First-principles data

CsInF3(111) [Fm-3m, No. 225] | r2SCAN meta-GGA | surface energy σ 0.1 J/m2
Zn2Si2SbAs3(11-1) [C2, No. 5] | r²SCAN+rVV10 | surface energy σ 0.8 J/m2
HfCuGe(013) [Pnma, No. 62] | r2SCAN meta-GGA | surface energy σ 1.8 J/m2
Cs2AgNbTe4(001) [Fddd, No. 70] | r²SCAN+rVV10 | surface energy σ 0.2 J/m2
CaAl5(10-11) [P6/mmm, No. 191] | r²SCAN+rVV10 | surface energy σ 1.0 J/m2
AuV47N24 [Cm], (021) surface | r2SCAN meta-GGA | surface energy σ 2.7 J/m2
La2Mn3ZnGe4(201) [P42/mcm, No. 132] | r2SCAN meta-GGA | surface energy σ 1.2 J/m2
Sr3AgSn3(10-1) [C2/m, No. 12] | r2SCAN meta-GGA | surface energy σ 0.6 J/m2
stannite-type copper zinc silicon sulfide(101) | r2SCAN meta-GGA | surface energy σ 0.7 J/m2
Ca2Cu3O5 [Cmmm], (001) surface | r²SCAN+rVV10 | surface energy σ 1.2 J/m2
m-zirconium dioxide(110) | r2SCAN meta-GGA | surface energy σ 1.5 J/m2; vs observed: ZrO2 (monoclinic, P21/c): mean surface energy 1.9 J/m² (surface enthalpy, derived from calorimetric data)
Hf4ZrN4 [I4/m], (310) surface | r2SCAN meta-GGA | surface energy σ 1.7 J/m2
Ir32In15SiB32(021) [C2/m, No. 12] | r2SCAN meta-GGA | surface energy σ 1.6 J/m2
fluorite-type PtSn2(111) | r2SCAN meta-GGA | surface energy σ 0.6 J/m2
Sn15CH64(011) [P1, No. 1] | r²SCAN+rVV10 | surface energy σ 0.1 J/m2
Nb4ZnGaC2 [P-6m2], (10-10) surface | r2SCAN meta-GGA | surface energy σ 2.0 J/m2